monoclinic NiFe3B4 (#8), -0.5% uniaxial strain parallel to [100] / PBE / longest distance from Ni to its first shell of neighbours: 2.228 Å / mean transverse strain: 0.153 %
tetragonal Co2CdSiO5 (#129) / PBE+U / net magnetic moment: 0.00 μB per atom
ScLuO3 (P3m1) / HSE06 / theoretical band gap: 5.46 eV
hexagonal BP (#194), uniaxial [1-100] strain of +1%, laterally clamped / rev-vdW-DF2 / energy relative to the unstrained cell: 1.964 meV/atom / uniaxial stress, positive in tension: 4.016 GPa